When Li$_3$MgNi$_4$O$_8$ [R$\bar{3}$m] is calculated with DFT-r2SCAN, the transmittance of daylight through a film 10 nm thick is 61 %, the plasmonic quality −ε1/ε2 at 633 nm is 0.00, the reflectance at 633 nm is 25 %, the contrast of the reflectance between polarisations at 633 nm is 9 points, the mean ε2 of the transitions between bands from 800 to 2500 nm is 7.7 and the mean absorption of a small sphere in water from 700 to 1350 nm is 5.7 μm² per μm³.

We ran DFT-r2SCAN on Pr$_2$BiN [P4/nmm] and found that its transmittance of daylight through a film 10 nm thick is 35 %, its plasmonic quality −ε1/ε2 at 633 nm is 0.00, its reflectance at 633 nm is 37 %, its contrast of the reflectance between polarisations at 633 nm is 1 points, its mean ε2 of the transitions between bands from 800 to 2500 nm is 9.5 and its mean absorption of a small sphere in water from 700 to 1350 nm is 4.2 μm² per μm³.

We ran DFT-r2SCAN on antiperovskite Y$_3$AlC and found that its transmittance of daylight through a film 10 nm thick is 24 %, its plasmonic quality −ε1/ε2 at 633 nm is 0.00, its reflectance at 633 nm is 43 %, its contrast of the reflectance between polarisations at 633 nm is 0 points, its mean ε2 of the transitions between bands from 800 to 2500 nm is 17.4 and its mean absorption of a small sphere in water from 700 to 1350 nm is 4.85 μm² per μm³.

We ran DFT-r2SCAN on hafnium pentatelluride [Cmcm] and found that its transmittance of daylight through a film 10 nm thick is 42 %, its plasmonic quality −ε1/ε2 at 633 nm is 0.00, its reflectance at 633 nm is 47 % and its contrast of the reflectance between polarisations at 633 nm is 31 points.

When Ca$_2$IrO$_4$ [P$\bar{6}$2m] is calculated with DFT-r2SCAN, the transmittance of daylight through a film 10 nm thick is 87 %, the plasmonic quality −ε1/ε2 at 633 nm is 0.00, the reflectance at 633 nm is 15 %, the contrast of the reflectance between polarisations at 633 nm is 3 points, the mean ε2 of the transitions between bands from 800 to 2500 nm is 2.0 and the mean absorption of a small sphere in water from 700 to 1350 nm is 2.61 μm² per μm³.

We ran DFT-r2SCAN on ScFeGe [P$\bar{6}$2m] and found that its transmittance of daylight through a film 10 nm thick is 26 %, its plasmonic quality −ε1/ε2 at 633 nm is 0.00, its reflectance at 633 nm is 47 %, its contrast of the reflectance between polarisations at 633 nm is 2 points, its mean ε2 of the transitions between bands from 800 to 2500 nm is 38.1 and its mean absorption of a small sphere in water from 700 to 1350 nm is 5.5 μm² per μm³.

When Y$_3$GaC [Pm$\bar{3}$m] is calculated with DFT-r2SCAN, the transmittance of daylight through a film 10 nm thick is 27 %, the plasmonic quality −ε1/ε2 at 633 nm is 0.00, the reflectance at 633 nm is 45 %, the contrast of the reflectance between polarisations at 633 nm is 0 points, the mean ε2 of the transitions between bands from 800 to 2500 nm is 16.7 and the mean absorption of a small sphere in water from 700 to 1350 nm is 4.08 μm² per μm³.